Computed values

compound & space group & case & method & remark & result \\
\hline
Ga$_2$InIr$_3$Fe$_3$Ti$_3$ & Imm2 & - & GGA-PBEsol & - & cell volume per atom 13.5 A^3/atom \\
NaKRbAs & P6$_3$mc & - & DFT-LDA & - & heat of formation -0.48 eV atom⁻¹ \\
AlGa$_2$InP$_4$ & P$\bar{4}$2m & +1% (001) biaxial strain & GFN1-xTB (tight binding) & - & E$_{strain}$ 1.389 meV/atom; mean in-plane normal stress in the tension-positive convention 0.962 GPa \\
In$_2$Co$_6$CN & Fm$\bar{3}$m & - & GAM & - & Poisson's ratio from the Hill-averaged bulk and shear moduli 0.228; polycrystalline longitudinal sound velocity 5.858 km s⁻¹; aggregate shear-wave velocity V$_S$ 3.477 km s⁻¹; elastic Debye temperature θ$_D$ 507.6 K \\
Zr$_3$Cd$_2$O$_8$ & C2/m & -2.4% strain along [001], no Poisson relaxation & GGA-PBEsol & - & E$_{strain}$ 6.397 meV/atom; σ (uniaxial, tension positive) -6.142 GPa \\
Cu$_2$MgSiS$_2$Se$_2$ & Fmm2 & - & GGA-PBEsol & doubtful & static dielectric constant 10.0 \\
Pb$_2$ZnMgBr$_8$ & C2/m & - & r²SCAN+D3(BJ) & - & hole conductivity effective mass (directional harmonic mean) 0.876 m₀; highest zone-center phonon frequency of the computed cell 226.1 1/cm; mixing energy relative to MgPbBr$_4$ and ZnPbBr$_4$ in the P2/m structure 0.740 meV/atom \\
ε-Ni$_3$N & - & +2.4% (10$\bar{1}$0) biaxial strain & HSE & - & calculated band gap 0.00 eV \\